Calculated properties

| compound | case | theory | remark | result |
|---|---|---|---|---|
| underdense amorphous InGaZnO4 of density 5.53 g/cm³ | O atom (bonded to 1 In, 1 Ga and 1 Zn at 1.91 to 2.13 Å), pristine structure from quench run 2 | LAK on r²SCAN geometries | such values missed their lab check; a learned potential made the glass | quadrupole coupling C_Q of ¹⁷O 5.00 MHz |
| amorphous phase of In-Ga-Zn-O with 1:3:2 cation stoichiometry | O atom (bonded to 2 Ga and 1 Zn at 1.85 to 2.05 Å), pristine structure from quench run 3 | LAK on r²SCAN geometries | such values missed their lab check; a learned potential made the glass | quadrupole coupling C_Q of ¹⁷O 3.58 MHz |
| amorphous phase of In-Ga-Zn-O with 10:1:1 cation stoichiometry | O atom (bonded to 4 In; 3.00 Å from the defect) at interstitial H (charge -1; as a hydroxyl; nearest metals In at 2.4 Å, In at 2.5 Å, In at 2.6 Å, In at 2.9 Å and In at 3.1 Å) | DFT-r2SCAN | such values missed their lab check; a learned potential made the glass; it may ionize in a larger cell; metals trap two of the electrons, and in HSE06 such forms are almost never as stable as charge +1 | quadrupole coupling C_Q of ¹⁷O 2.62 MHz; field-gradient asymmetry η 0.69 |
| In-Ga-O in the amorphous phase (In:Ga at. ratio 1:2) | O atom (bonded to 1 In and 2 Ga; 3.01 Å from the defect) at interstitial H (charge -1; as H on metal; nearest metals Ga at 1.5 Å, Ga at 2.1 Å, In at 2.8 Å, Ga at 2.8 Å and In at 2.9 Å) | DFT-r2SCAN | such values missed their lab check; a learned potential made the glass; usually not the lowest form at this charge | quadrupole coupling C_Q of ¹⁷O 5.22 MHz; field-gradient asymmetry η 0.69 |
| amorphous In-Ga-Zn oxide (In:Ga:Zn = 3:1:1) | O atom (bonded to 4 In; 3.75 Å from the defect) at interstitial H (charge +1; as a hydroxyl; nearest metals In at 2.5 Å, Ga at 2.6 Å, In at 2.7 Å, In at 2.7 Å and In at 2.8 Å) | DFT-r2SCAN | such values missed their lab check; a learned potential made the glass | quadrupole coupling C_Q of ¹⁷O -1.97 MHz; field-gradient asymmetry η 0.66 |
| amorphous In-Ga oxide (In:Ga = 1:1) | O atom (bonded to 2 In and 1 Ga; 3.17 Å from the defect) at an O vacancy holding one H (charge +1; as H on metal; the missing O was bonded to 1 In and 2 Ga; nearest metals Ga at 1.8 Å, In at 2.0 Å, Ga at 2.7 Å, Ga at 3.0 Å and In at 3.2 Å) | LAK on r²SCAN geometries | such values missed their lab check; a learned potential made the glass; the sign means little, as η is near 1 | quadrupole coupling C_Q of ¹⁷O 3.96 MHz |
| amorphous phase of In-Ga-Zn-O with 3:1:2 cation stoichiometry | O atom (bonded to 2 In and 2 Zn at 1.98 to 2.17 Å), pristine structure from quench run 2 | DFT-r2SCAN | such values missed their lab check; a learned potential made the glass; the sign means little, as η is near 1 | quadrupole coupling C_Q of ¹⁷O 3.14 MHz; field-gradient asymmetry η 0.91 |
| amorphous phase of In-Ga-Zn-O with 1:2:1 cation stoichiometry | O atom (bonded to 1 In, 1 Ga and 1 Zn; 2.85 Å from the defect) at an O vacancy holding two H (charge +2; as one H on metal and a hydroxyl; the missing O was bonded to 1 In, 2 Ga and 1 Zn; nearest metals Ga at 1.7 Å, Ga at 2.2 Å, In at 2.4 Å, Zn at 2.5 Å and Zn at 3.6 Å) | DFT-r2SCAN | such values missed their lab check; a learned potential made the glass | quadrupole coupling C_Q of ¹⁷O 4.41 MHz; field-gradient asymmetry η 0.46 |